Simulation summary

With optB88-vdW//rev-vdW-DF2, we obtain for the reaction CHCCHCHCC* → CCHCHCC* + CH* on Al-terminated D023-ZrAl3(110) (remark: the same calculation in rev-vdW-DF2 missed its lab check) an intrinsic activation energy of the surface step, from the adsorbed reactant of 1.03 eV.
With PBEsol on r2SCAN geometries, we obtain for one impact of a neutral 25 eV Ne atom on HfO2(-111) (monoclinic, fluorinated, 18.3 F/nm²) (normal incidence, aimed 0.1 Å from the highest Hf atom, on a line passing 0.54 Å from an F 1.8 Å above the top and 0.10 Å from an Hf at the top, slab at 0 K, at the moment of greatest force on the projectile) (remark: not checked against measurements; one trajectory, not a mean) a potential energy relative to the slab at rest and the projectile at infinity of 10.14 eV.